Crystal	Space group	Case	Functional	Remark	Formation energy [eV]
KCu4S3	P4/mmm	H(i)⁰ defect, 32-atom host supercell, chemical potentials taken from the elemental phases	LAK	doubtful: it includes the strain energy of another functional's geometry	0.71